Within LAK on r²SCAN geometries, an O atom (bonded to 1 In, 2 Ga and 1 Zn; 3.17 Å from the defect) at interstitial H (charge -1; as H on metal; nearest metals Zn at 1.7 Å, Ga at 1.8 Å, Ga at 3.0 Å, Zn at 3.3 Å and Ga at 3.3 Å) in a-InGaZnO4 cooled at a rate of 3 × 10¹² K/s (remark: such values missed their lab check; a learned potential made the glass; usually not the lowest form at this charge; includes a lasting rearrangement of the glass) is found to have a quadrupole coupling C_Q of ¹⁷O of -2.71 MHz.
Within RPBE on r²SCAN geometries, Zr_Cu at the ISF on the (111) plane in Cu (copper) (Fm-3m, No. 225) (remark: not checked against measurements) is found to have a segregation energy (on the site nearest the fault plane, negative if bound) of -0.025 eV.
Within r²SCAN+rVV10, the reaction HfCp(NMe2)3 → Hf(NMe2)3* + C5H5* (HfCp(NMe2)3 = (cyclopentadienyl)tris(dimethylamido)hafnium) on bare C54-phase TiSi2(001) (in-plane cell area 1.57 nm²) (remark: the slab has a lower form) is found to have a Bader charge of the reacting Ti atom at the transition state of 1.36 e, a Bader charge of the reacting Si atom at the transition state of -0.81 e and a Bader charge of the reacting Hf atom at the transition state of 2.09 e.
Interstitial hydrogen in 4H-silicon carbide (P63mc, No. 186) (4H, q = -1, n_def = 1×10²⁰ cm⁻³, without phonon-carrier scattering, isotropic average) was studied in r²SCAN + T-matrix and Boltzmann transport (remark: this method missed its lab check on dopants that give free carriers; the defect's scattering is probably a little low), where its reduction of the lattice thermal conductivity at 300 K equals 37 % and its added thermal resistivity at 300 K equals 1.3 m K/kW.